Computed values

N dangling bond (backed by three Ga) with added H near the interface of SiO2 on the polar faces of GaN, depth 1.1 Å in the GaN, N-polar (000-1) face against SiO$_{2}$, interface 2; DFT (r2SCAN) (remark: one site in one model; a lower structure may be missing; not checked against measurements); binding energy (positive if bound) relative to interstitial H 4.8 Å into the GaN (Fermi level at the VBM of GaN) 2.48 eV; binding energy (positive if bound) relative to interstitial H 4.8 Å into the GaN (Fermi level at mid-gap of GaN) 3.67 eV; binding energy (positive if bound) relative to interstitial H 4.8 Å into the GaN (Fermi level at the CBM of GaN) 3.40 eV